DFT results

1. gas-phase reaction Si(NMe2)3(iPr-amd) → Si(NMe2)3 + iPr-amd, iPr-amd: N,N'-diisopropylacetamidinato: PBE0-D3(BJ) shortest Si-N bond length to the leaving ligand in the reactant 1.754 Å, longest Si-N contact to the leaving ligand before dissociation, in the reactant 3.902 Å, total bond order to the leaving ligand (Wiberg-Mayer analysis) 0.79, compliance-based force constant of the bond that breaks 350 N/m, atoms-in-molecules (AIM) charge on the leaving ligand in the reactant -0.80 e, non-ZPE-corrected dissociation energy to fragments in their unrelaxed geometries 436 kJ/mol